First-principles data

| formula | space group | case | functional | avg. NN distance rNN [Å] | film thickness t from the outermost nuclear positions [Å] | shortest interatomic distance d_min [Å] |
|---|---|---|---|---|---|---|
| Ti3MoIr2(100) surface | Cmmm | d_slab = 10.9 Å | DFT (r2SCAN) | 2.637 | 8.965 | 2.544 |
| Ca3Pt4Ga2(110) surface | C2/m | d_slab = 7.8 Å | DFT (r2SCAN) | 2.640 | 6.803 | 2.468 |